Computed values

1. Y2V2O7 [C2/m], S substituting for O (site 3 of 3), 1 in 21: hybrid DFT (HSE06) (remark: doubtful) calculated max. energy gap near E_F 1.244 eV
2. SrTa2V2O11 [Cm, monoclinic]: hybrid DFT (HSE06) calculated max. energy gap near E_F 4.260 eV, calculated HOMO-LUMO energy gap ΔE_HL 4.260 eV